Computed values

| Crystal | Symmetry | Case | Functional | Remark | top zone-centre optical mode [cm^-1] |
|---|---|---|---|---|---|
| NiPdAg4 intermetallic | Pmmm | lattice fixed to that of PtPdAg4 | SevenNet-0 (machine-learned potential) | without LO-TO splitting | 160 |
| ordered Hf0.5Ti0.5Mo | P4/mmm | - | PBEsol | without LO-TO splitting | 256 |
| CuAl2-type Ta2Ni | - | -3% (001) biaxial strain | EAM (force field) | without LO-TO splitting | 285 |
| Ti3N2O3 | Cmcm | - | r2SCAN | without LO-TO splitting | 742 |